First-principles data

Crystal, Symmetry, System, Theory, Remark, Result
4H-SiC, P63mc, "P on C's site next to a vacancy of C, on the hexagonal site of C and the hexagonal site of C, net spin 1 μB at charge 0 and 0 μB at charge -1", HISS, one charge is never the lowest (negative U), mass-weighted displacement ΔQ between the charge states (0/-1) 3.02 amu^½ Å; largest displacement of an atom between the charge states (0/-1) 0.51 Å
α-Al2O3, R-3c, "N on O's site, net spin 1 μB at charge +4 and 0 μB at charge +3", r2SCAN meta-GGA, it has rearranged away from the named sites; the same atoms are lower as another defect; an unsure charge correction; one charge would lose its carrier to a band, mass-weighted displacement ΔQ between the charge states (+4/+3) 1.77 amu^½ Å; largest displacement of an atom between the charge states (+4/+3) 0.22 Å
bixbyite yttrium oxide, -, "substitutional bismuth impurity at the yttrium site, on the Y site with 6 O neighbours at a mean 2.28 Å, net spin 1 μB at charge -1 and 0 μB at charge -2, in a metastable form at charge -2", HSE06 hybrid DFT, one charge is never the lowest (negative U), mass-weighted displacement ΔQ between the charge states (-1/-2) 6.68 amu^½ Å; largest displacement of an atom between the charge states (-1/-2) 0.43 Å